Simulation summary

Crystal, Symmetry, Theory, Result
Bi4LaPd4, "I4/m, #87", r²SCAN+rVV10, absorption cross section per unit volume of a small sphere in water from 400 to 700 nm 16 μm²/μm³; absorption cross section per unit volume of a small sphere in water from 700 to 1350 nm 5.3 μm²/μm³
Hg2NaO4Os, "I-4m2, #119", r²SCAN+rVV10, electron mass parallel to the c-axis 0.83 mₑ
BaMg2Ga6, Immm, r2SCAN meta-GGA, unscreened Drude plasma energy 4.01 eV; minimum unscreened plasma energy over polarizations 3.65 eV; lowest bulk plasmon energy 12.18 eV; localised surface plasmon Q factor (−ε1/ε2) for 633 nm light 0.03; solar energy absorption of an opaque layer 40 %; visible transmittance T_vis at a film thickness of 10 nm 14 %
Co15La2Mg2, "R-3m, #166", r2SCAN meta-GGA, m(La) -0.26 μB; m(Mg) -0.09 μB
Ca2MoO6Sn, "P21/c, #14", r2SCAN meta-GGA, average volume per atom 12 A^3/atom
Ag17Cu3, "P1, #1", r2SCAN meta-GGA, Cu 3d PDOS per atom integrated over occupied states 9.8; mean energy of the filled copper 3d states measured from the Fermi level -2.44 eV; Ag 4d PDOS per atom integrated over occupied states 9.9; mean energy of the filled silver 4d states measured from the Fermi level -4.84 eV
Hf4TiRu5, P4/mmm, r2SCAN meta-GGA, N(EF) with SOC 0.19 per eV per atom; cohesive energy including spin-orbit coupling 6.77 eV/atom
Cs3Ga3V4O16, P-1, r2SCAN meta-GGA, mh* (2° from b) 7.1 mₑ; mh* (2° from a*) 25 mₑ
Ag3Mg6Pt, "P21/m, #11", r2SCAN meta-GGA, average volume per atom 18 A^3/atom
Y2MgSn2, Immm, r2SCAN meta-GGA, total magnetic moment per atom 0.2 μB/atom
Ni2TeTh2, "C2/m, #12", r2SCAN meta-GGA, magnitude of the Ni quadrupole coupling constant 32.2 MHz; highest Ni NQR frequency 18.0 MHz; Vzz at the Te nucleus 4.62 ×10²¹ V/m²; (Vxx − Vyy)/Vzz at the Te site 0.89
C4F9O3RbS, "P21/c, #14", r²SCAN+rVV10, mean net atomic charge of Rb from Bader analysis 0.92 e; mean net atomic charge of C from Bader analysis 1.43 e; mean net atomic charge of O from Bader analysis -1.40 e; mean net atomic charge of S from Bader analysis 3.48 e; mean net atomic charge of F from Bader analysis -0.66 e
Sc2TaCo3, Cmmm, r2SCAN meta-GGA, average interband ε₂ between 800 and 2500 nm 18
Ba2YZn6, "P6/mmm, #191", r2SCAN meta-GGA, Vzz at the Ba nucleus 4.88 ×10²¹ V/m²; (Vxx − Vyy)/Vzz at the Ba site 0.00; magnitude of the Ba quadrupole coupling constant 27.8 MHz; highest Ba NQR frequency 13.9 MHz; Vzz at the Y nucleus -4.25 ×10²¹ V/m²; (Vxx − Vyy)/Vzz at the Y site 0.00
beta-FeHTi, "Pmma, #51", r2SCAN meta-GGA, unscreened Drude plasma energy 3.91 eV; minimum unscreened plasma energy over polarizations 3.64 eV; lowest bulk plasmon energy 12.66 eV; solar energy absorption of an opaque layer 47 %; visible transmittance T_vis at a film thickness of 10 nm 26 %; spectral width of the indefinite-permittivity range 0.00 eV
LaY2PuS4, P2/m, r2SCAN meta-GGA, Vzz at the La nucleus 1.66 ×10²¹ V/m²; (Vxx − Vyy)/Vzz at the La site 0.78; magnitude of the La quadrupole coupling constant 8.28 MHz; highest La NQR frequency 1.66 MHz
K2O4Pu, "I4/mmm, #139", r2SCAN meta-GGA, valence-band separation Ev1 − Ev2 within the VBM spin channel 0.82 eV
BaCoO2, "P3121, #152", r²SCAN+U, K0 91 GPa
CaO4Zn3, "Cm, #8", r2SCAN meta-GGA, C46 -3.2 GPa
Al2CuMgPd2Y3, "Amm2, #38", r2SCAN meta-GGA, "color coordinate L* 79; a* (CIELAB colour) 0.00; CIE 1976 b* coordinate 3; CIE 1976 a,b chroma 3"
NTiZr3, "C2/m, #12", r2SCAN meta-GGA, nearest-neighbour bond length d(Ti–N) 2.04 Å; nearest-neighbour bond length d(Zr–N) 2.21 Å
Hf2N4NbZr, "P2/m, #10", r2SCAN meta-GGA, C46 60.8 GPa
Ac3CuMn2O9, "P-3m1, #164", r²SCAN+U, formation energy -2.8 eV/atom
SrTi(AsO4)2, C2/m, r2SCAN meta-GGA, energy separation between the two highest valence bands 0.12 eV
ScNi3P2, C2/m, r2SCAN meta-GGA, Sc 3d PDOS per atom integrated over occupied states 2.0; mean energy of the filled scandium 3d states measured from the Fermi level -2.91 eV; Ni 3d PDOS per atom integrated over occupied states 8.9; mean energy of the filled nickel 3d states measured from the Fermi level -2.58 eV; P 3p PDOS per atom integrated over occupied states 3.9; mean energy of the filled phosphorus 3p states measured from the Fermi level -5.27 eV
Ba6As2PCl3, C2/m, HSE06 hybrid DFT, calculated minimum direct band gap 1.76 eV; calculated band gap with SOC 1.71 eV
Sc6NiIr5, Cmmm, r2SCAN meta-GGA, C44 81.6 GPa; C55 81.2 GPa; C66 38.3 GPa
Y3Ru2Ge, P4/mmm, r2SCAN meta-GGA, unscreened Drude plasma energy 4.82 eV; minimum unscreened plasma energy over polarizations 3.64 eV; lowest bulk plasmon energy 13.24 eV; localised surface plasmon Q factor (−ε1/ε2) for 633 nm light 0.25; solar energy absorption of an opaque layer 41 %; visible transmittance T_vis at a film thickness of 10 nm 30 %
C11H11F5O3S, "P-1, #2", r²SCAN+rVV10 shifted to the HSE06 gap, zero-frequency electronic refractive index 1.78; high-frequency dielectric constant ε∞ 3.17; index of refraction at 589 nm 1.88; Δn(λ → ∞) 0.587; refractive-index anisotropy at 589 nm 0.795; direct-transition absorption onset at α = 1 × 10⁴ cm⁻¹ 3.36 eV
PdYbZn, "Pnma, #62", r2SCAN meta-GGA, nearest-neighbour bond length d(Pd–Zn) 2.60 Å; nearest-neighbour bond length d(Yb–Pd) 2.96 Å
NiPt3Zn2, "P4/mmm, #123", r2SCAN meta-GGA, Vzz at the Ni nucleus -6.95 ×10²¹ V/m²; (Vxx − Vyy)/Vzz at the Ni site 0.00; magnitude of the Ni quadrupole coupling constant 27.2 MHz; highest Ni NQR frequency 13.6 MHz; Vzz at the Zn nucleus 0.08 ×10²¹ V/m²; (Vxx − Vyy)/Vzz at the Zn site 0.00
AuHfPd2, "P4/mmm, #123", r2SCAN meta-GGA, DOS(EF) 0.31 per eV per atom